diamond cubic Si (space group Fd$\bar{3}$m)
functional: r²SCAN, with faces that PET-OMat relaxed and DFT didn't
formation energy of a 5 nm particle, from slabs that a learned potential alone relaxed: 0.215 eV per atom